Calculations on the reaction [C5H9O2]* + HfCl4 → Cl* + [C5H9O2]HfCl3* at a full inhibitor layer of pivalic acid (bound by tBuCOOH + OH* → C5H9O2* + H2O; 3.3 per nm²), less one molecule per cell, on amorphous HfO$_2$ with 6.7 OH per 100 Å² of surface (1.19 nm² supercell) with rev-vdW-DF2//r²SCAN+rVV10 (remark: not checked against measurements; in the adsorbed product the ligand only bridges to the surface; one patch of a glass that a learned potential made) yield a ΔE$_r$ for forming the adsorbed products from the non-interacting reactants of -1.91 eV.